| Compound | Space group | System | Method | Result | experimental value |
|---|---|---|---|---|---|
| tantalum(V) oxide | I4/mmm | at 10 GPa | PBEsol | calculated bandgap energy 1.87 eV | Ta2O5 (phase not stated) at ambient pressure: band gap = 3.9 eV |
| Ir₃Mn₃La₂Ge₄ | P2/m | -1.5% (001) biaxial strain | r²SCAN | density of states within about 0.4 eV of the Fermi energy 0.504 states/eV per atom; spin polarization P close to the Fermi level -21.67 %; maximum atom-resolved spin moment 3.009 μ_B | - |
| L21 SnMnNi₂ | - | - | PBEsol | density of states within about 0.2 eV of the Fermi energy 0.660 states/eV per atom; mean magnitude of the group velocity on the Fermi surface 4.401 10⁵ m/s; spin polarization P close to the Fermi level -27.68 %; Hill shear modulus 40.02 GPa; VRH-averaged elastic modulus E 111.0 GPa; elastic stiffness c11 175.6 GPa | - |
| ZrSi4C5 | R3m | - | GFN1-xTB (tight binding) | calculated bandgap energy 0.89 eV | - |